With PBEsol, we obtain for AlGaInSb₃(010) surface in Imm2 (4.4 Å thick layer) an ionization potential (IP) of 4.89 eV. With LDA, we obtain for a freestanding sheet of GeBi₂Te₄ in R3m (1 layer thick) (remark: doubtful) an ionization potential (IP) of 4.81 eV.